compound	case	functional	remark	result
α-cristobalite SiO2(101) with 4.9 single silanols per nm²	O atom (in Cl3H2HfO3Zr; bonded to H and Hf; accepting an H bond from O) of the adsorbed product of the step Hf-O-H* + ZrCl4 → Hf-O-ZrCl3* + HCl (earlier: HfCl4 binds at O-H and loses Cl as HCl, then H2O replaces the grafted group's Cl with OH, releasing HCl (three times)), coverage 0.61 per nm²	HSE06 ΔSCF on r2SCAN+rVV10 geometries	not checked against measurements; the product may have lower forms	shift in O 1s core ionisation energy relative to oxygen attached to 2 H in H$_{2}$O gas -1.72 eV
amorphous InGaZnO4	O atom (of a hydroxyl; neighbours Zn at 1.93 Å (which has 4 O), Ga at 1.96 Å (6 O); H at 0.992 Å; 0.99 Å from the defect) at interstitial H (charge -1; as a hydroxyl; nearest metals Zn at 2.2 Å, Ga at 2.2 Å, Ga at 2.6 Å, Zn at 2.8 Å and In at 3.1 Å)	LAK ΔSCF on r2SCAN geometries	a learned potential made the glass; metals trap two of the electrons, and in HSE06 such forms are almost never as stable as charge +1; includes a lasting rearrangement of the glass; without the cell's charged background, about 0.2 eV higher per unit of positive charge	O 1s chemical shift in binding energy, referenced to the average of all O sites in the defect-free film 0.70 eV
non-crystalline HfO$_{2}$ layer over a non-crystalline InGaZn$_{4}$O$_{7}$ underlayer	O atom (bonded to 4 Hf at 2.01 to 2.80 Å; 2.6 Å into the amorphous HfO2 from the interface) in a stack	PBEsol ΔSCF on HSE06 geometries	atoms' shifts narrowly missed their lab check; one small model of the interface; includes this model's interface dipole	O 1s binding energy shift relative to the average inside the amorphous InGaZn$_{4}$O$_{7}$ -0.74 eV; ΔE$_{B}$(O 1s, initial state) relative to the amorphous InGaZn$_{4}$O$_{7}$ interior mean -0.95 eV; final-state part of the O 1s CLS (vs. a-InGaZn$_{4}$O$_{7}$ interior mean) 0.21 eV
adsorbate-free Ir (111) facet	O atom (in OH; bonded to H, and to 2 Ir of the surface) of the adsorbed product of the step H2O → OH* + H* (H2O dissociates at a bond to H), coverage 0.98 × 10¹⁴ cm⁻²	r2SCAN ΔSCF on r2SCAN+rVV10 geometries	not checked against measurements; the product may have lower forms	O 1s chemical shift from oxygen bonded to 2 H in the free H$_{2}$O molecule, vacuum-referenced by adding the adsorbate-free surface's work function -3.73 eV; oxygen 1s chemical shift (initial-state part, relative to oxygen bonded to 2 H in H$_{2}$O vapour, after adding the work function of the surface without adsorbates) 1.93 eV; core-hole screening part of ΔE$_{B}$(O 1s) relative to O coordinated by 2 H in H$_{2}$O(g), with the adsorbate-free work function Φ added -5.66 eV
bare TiN(100)	O atom (bonded to C) of intact adsorbed CO, coverage 0.86 per nm²	PBEsol ΔSCF on r2SCAN+rVV10 geometries	not checked against measurements	ΔBE(O 1s) vs. O bonded to C in CO(g) (adsorbate-free surface work function Φ added) -6.77 eV
HfO$_{2}$/SiO$_{2}$/(001) Si heterostructure	O atom (bonded to 2 Si at 1.62 Å with an angle of 147°; 3.3 Å from the defect's centre; 2.5 Å into the amorphous SiO2 from the Si/SiO2 interface at the channel's upper face) at a Si dangling bond (backed by two Si and one O) with added OH (charge 0; 0.2 Å into the amorphous SiO2 from the Si/SiO2 interface at the channel's upper face) in a stack	r2SCAN ΔSCF on HSE06 geometries	atoms' shifts narrowly missed their lab check; one small model of the interface	E$_{B}$(O 1s) − mean E$_{B}$(O 1s, interior of defect-free a-SiO$_{2}$ on the upper channel face) 0.14 eV
amorphous In-Ga-Zn oxide (In:Ga:Zn = 1:1:2)	O atom (neighbours Ga at 1.83 Å (which has 4 O), Zn at 1.87 Å (4 O), Zn at 1.93 Å (4 O)), defect-free, quenched sample 4	LAK ΔSCF on r2SCAN geometries	not checked against measurements; a learned potential made the glass	O 1s chemical shift in binding energy, referenced to the average of all O sites in the defect-free film 0.03 eV
monoclinic ZrO2(010) between TiN(001) electrodes with 5.5 more O per nm²	O atom (bonded to 1 Ti at 1.98 Å and 2 Zr at 2.08 to 2.17 Å; 0.9 Å from the defect's centre; 2.0 Å into the monoclinic ZrO2(010) from the electrode's outer plane) at an O vacancy (2.0 Å into the monoclinic ZrO2(010) from the electrode's outer plane) in a stack	r2SCAN ΔSCF	atoms' shifts narrowly missed their lab check; one small model of the interface; includes a wider rearrangement of the stack; atoms move off their sites; the defect has rebonded away from its first site; the shift's zero is unsure by a few tenths of an eV	O 1s binding energy shift referenced to the average in defect-free monoclinic ZrO$_{2}$(010) at 3–5.5 Å from the metal -0.21 eV